Simulation summary

Compound	Symmetry	System	Theory	Remark	Ionization potential [eV]
rhombohedral InGa2B2P5(11-20)	No. 160	5.4 Å thick film	LDA	doubtful: the cells may differ in a second way, such as a distortion that only some of them made, so their differences needn't come from the stated change	4.78